DFT results

- In2Ga2As3P (C2): SCAN+rVV10 energy of mixing from InGaP2 and InGaAs2 in the I-42d structure 3.633 meV/atom
- In₂Ga₂AsP₃ (C2): hybrid DFT (HSE06) energy of mixing from InGaP2 and InGaAs2 in the I-42d structure 3.657 meV/atom
- InGaAsP (Cc): r2SCANh (remark: doubtful: it includes the strain energy of another functional's geometry) energy of mixing from InGaP2 and InGaAs2 in the I-42d structure 3.143 meV/atom